Simulation summary

* L12 MnNi3, Co on the Ni site, 1 in 24: PBEsol a-axis lattice constant 3.503 Å, average of the 12 shortest interatomic distances from the doping site 2.472 Å, change in cell volume per atom -0.158 %
* Ir1 Ni1 Y2 in P4/mmm, #123, Fe on the Ni site, 1 in 8: PBEsol a-axis lattice constant 4.761 Å, c 3.358 Å, average of the 8 shortest interatomic distances from the doping site 2.903 Å, change in cell volume per atom -0.113 %
* Ca1 Pt1 Sb1 in Pnma, #62: r2SCAN a-axis lattice constant 7.380 Å, unit-cell edge length b 4.589 Å, c 7.915 Å
* Ge3 Si1 Sn3 in Imm2, #44: r2SCAN a-axis lattice constant 4.250 Å, unit-cell edge length b 4.274 Å, c 42.35 Å
* Nb1 O5 Ta1 in P21/m, #11: r2SCAN a-axis lattice constant 3.918 Å, unit-cell edge length b 3.833 Å, c 12.99 Å, crystallographic density D_x 6.027 g/cm³, mean distance to the closest neighbouring atom 1.880 Å, conventional-cell β 90.07 deg
* Ag3 Au12 Mn1 in P4/mmm, #123, In on the Ag site (site 1 of 2), 1 in 6: PBEsol a-axis lattice constant 4.107 Å, c 16.02 Å, average of the 12 shortest interatomic distances from the doping site 2.903 Å, change in cell volume per atom 0.711 %
* Ga6 Ti5 V1 in Immm, #71: r2SCAN a-axis lattice constant 3.914 Å, unit-cell edge length b 7.906 Å, c 11.73 Å
* Ba2Al3 in P-1, Zn substituting for Al (site 1 of 2), 1 in 18: r2SCAN a-axis lattice constant 6.907 Å, unit-cell edge length b 6.909 Å, c 7.742 Å, average of the 4 shortest interatomic distances from the doping site 2.729 Å, change in cell volume per atom -0.656 %
* Sc3AlO6 in R-3, P substituting for O (site 2 of 2), 1 in 24: HSE06 a-axis lattice constant 8.693 Å, c 10.34 Å, average of the 4 shortest interatomic distances from the doping site 2.527 Å, change in cell volume per atom 2.573 %
* Cl2 Mg1 O8 in P21/c, #14, F on the O site (site 4 of 4), 1 in 32: r2SCAN a-axis lattice constant 4.873 Å, unit-cell edge length b 8.468 Å, c 7.902 Å, change in cell volume per atom 1.431 %
* O4 Si1 Ti1 in P-421m, #113: HSE06 a-axis lattice constant 4.362 Å, c 5.667 Å, crystallographic density D_x 4.311 g/cm³, mean distance to the closest neighbouring atom 1.796 Å, shortest interatomic distance 1.762 Å
* BaSrMn2O5 in P4/mmm, Ti substituting for Mn, 1 in 8: r2SCAN (remark: not the ground state) a-axis lattice constant 3.915 Å, c 7.853 Å, average of the 5 shortest interatomic distances from the doping site 1.924 Å, change in cell volume per atom 0.943 %
* Ga2 Ni1 Rh1 Sr1 in I-4m2, #119, Co on the Rh site, 1 in 5: r2SCAN a-axis lattice constant 4.143 Å, c 10.78 Å, average of the 4 shortest interatomic distances from the doping site 2.329 Å, change in cell volume per atom -0.859 %
* Co2 P1 Si1 Y1 in I4mm, #107, Fe on the Co site, 1 in 10: PBEsol a-axis lattice constant 3.790 Å, c 9.531 Å, average of the 4 shortest interatomic distances from the doping site 2.219 Å, change in cell volume per atom 0.009 %
* At5 K4 Na1 in R-3m, #166, Te on the At site (site 2 of 3), 1 in 15: HSE06 a-axis lattice constant 5.073 Å, c 63.20 Å, average of the 6 shortest interatomic distances from the doping site 3.635 Å, change in cell volume per atom -0.269 %
* Ba1 Nb2 O6 in Pbam, #55: HSE06 a-axis lattice constant 6.102 Å, unit-cell edge length b 10.51 Å, c 3.877 Å, crystallographic density D_x 5.597 g/cm³, mean distance to the closest neighbouring atom 1.980 Å, shortest interatomic distance 1.861 Å; vs observed: Ba1 Nb2 O6 (phase not stated): density = 5.44 g/cm³